## methylated amorphous SiO2 (a model of SiOCH), with 2.8 Si-CH3 and 1.4 OH per nm², reaction tBuCOOH → O2CtBu* + H* (by O-H scission, opening one of the surface's Si-O bonds; tBuCOOH = pivalic acid), 1.45 nm² cell, gas at 10 Pa
transition-state theory on rev-vdW-DF2//r²SCAN+rVV10 results
remark: this method missed its lab check on sticking probabilities; one patch of a glass that a learned potential made; the slab may have a lower form; with estimated vibrations
decadic logarithm of the rate coefficient in s⁻¹ for reaction out of the adsorbed state at 250 °C: 1.6